Computed values

With DFT-PBEsol, we obtain for rock-salt strontium sulphide (+1.2% uniaxial strain along [111]) a theoretical direct band gap of 2.744 eV. In the lab, unstrained SrS (NaCl structure, Fm-3m) shows a smallest direct gap of 4.83 eV (2 K, at X).